DFT results

compound & symmetry & method & remark & mixing enthalpy with respect to F-43m NbFeSb and F-43m VFeSb [meV per atom] \\
\hline
NbVFe2Sb2 & P-4m2 & RPA@r2SCAN & - & 3.604 \\
Fe4 Nb3 Sb4 V1 & P-43m, cubic & HSE & doubtful: it includes the strain energy of another functional's geometry & 10.16 \\